Calculated properties

When oxygen-site tellurium ($\mathrm{Te_{O}}$) in alpha-quartz O$_{2}$Si in P3$_{2}$21, No. 154 (lowest formation energy configuration for each q) is calculated with HSE06 (remark: the supercell may bias an open shell's anisotropy; not checked against measurements), the ∂E^f/∂ε$_{biax}$, (001) plane, tensile ε > 0, q = +1, E$_{F}$ = VBM is -130 meV/%, the strain derivative of the defect formation energy for uniaxial stress along [100] (tensile strain positive), charge state +1, E$_{F}$ at the VBM, minimum over defect orientations is -112 meV/% and the maximum strain derivative of the defect formation energy over orientations, uniaxial tension along [100], charge state +1, Fermi level at the VBM is -37 meV/%.

We ran HSE06 on Hf on Al's site in theta-Al2O3 in C2/m (in its lowest form at each charge) (remark: the supercell may bias an open shell's anisotropy; not checked against measurements) and found that its biaxial strain coefficient of the formation energy, (001) plane, tensile strain positive, charge state q = 0 is -287 meV/% and its strain coefficient of the formation energy for uniaxial stress along [100], tension positive, charge state q = 0 is -72 meV/%.

When the silicon-vacancy pair ($\mathrm{Si_{Hf}}$–$\mathrm{v_{O}}$) in baddeleyite-type HfO$_{2}$ (lowest formation energy configuration for each q) is calculated with r2SCAN (remark: the supercell may bias an open shell's anisotropy; not checked against measurements), the ∂E^f/∂ε$_{biax}$, (001) plane, tensile ε > 0, q = -1, E$_{F}$ = VBM is -34 meV/% and the strain coefficient of the formation energy for uniaxial stress along [100], tension positive, charge state q = -1, E$_{F}$ = VBM is -93 meV/%.

We ran r2SCAN on Cr on Ga's site in β-Ga2O3 in C2/m (in its lowest form at each charge) (remark: the supercell may bias an open shell's anisotropy; not checked against measurements) and found that its ∂E^f/∂ε$_{biax}$, (001) plane, tensile ε > 0, q = +2, E$_{F}$ = VBM is -1 meV/% and its strain coefficient of the formation energy for uniaxial stress along [100], tension positive, charge state q = +2, E$_{F}$ = VBM is 5 meV/%.

When indium-site rhenium ($\mathrm{Re_{In}}$) in bixbyite In$_{2}$O$_{3}$ in Ia$\bar{3}$, No. 206 (lowest formation energy configuration for each q) is calculated with HSE06 (remark: the supercell may bias an open shell's anisotropy; not checked against measurements), the biaxial strain coefficient of the defect formation energy ((001) plane, tensile positive), lowest value over all orientations, charge state +3, Fermi energy at the valence-band edge is -42 meV/%, the biaxial strain coefficient of the defect formation energy ((001) plane, tensile positive), highest value over all orientations, charge state +3, Fermi energy at the valence-band edge is -3 meV/%, the strain derivative of the defect formation energy for uniaxial stress along [110] (tensile strain positive), charge state +3, E$_{F}$ at the VBM, minimum over defect orientations is -19 meV/% and the maximum strain derivative of the defect formation energy over orientations, uniaxial tension along [110], charge state +3, Fermi level at the VBM is -1 meV/%.

When zirconium-site nickel ($\mathrm{Ni_{Zr}}$) in monoclinic O$_{2}$Zr in P2$_{1}$/c, No. 14 (lowest formation energy configuration for each q) is calculated with DD-r2SCAN (remark: the supercell may bias an open shell's anisotropy; not checked against measurements), the ∂E^f/∂ε$_{biax}$, (001) plane, tensile ε > 0, q = -1, E$_{F}$ = VBM is 73 meV/% and the strain coefficient of the formation energy for uniaxial stress along [100], tension positive, charge state q = -1, E$_{F}$ = VBM is -33 meV/%.

We ran HSE06 on titanium-site iron ($\mathrm{Fe_{Ti}}$) in anatase O$_{2}$Ti (lowest formation energy configuration for each q) (remark: the supercell may bias an open shell's anisotropy; not checked against measurements) and found that its ∂E^f/∂ε$_{biax}$, (001) plane, tensile ε > 0, q = -2, E$_{F}$ = VBM is -184 meV/% and its strain coefficient of the formation energy for uniaxial stress along [100], tension positive, charge state q = -2, E$_{F}$ = VBM is -73 meV/%.

When silicon-site tantalum ($\mathrm{Ta_{Si}}$) in beta-N$_{4}$Si$_{3}$ in P6$_{3}$/m, No. 176 (lowest formation energy configuration for each q) is calculated with r2SCAN (remark: the supercell may bias an open shell's anisotropy; not checked against measurements), the biaxial strain coefficient of the formation energy, (001) plane, tensile strain positive, charge state q = 0 is -186 meV/%, the strain sensitivity of the defect formation energy under [100] uniaxial tensile stress, signed minimum over orientations (q = 0) is -114 meV/% and the strain sensitivity of the defect formation energy under [100] uniaxial tensile stress, signed maximum over orientations (q = 0) is 4 meV/%.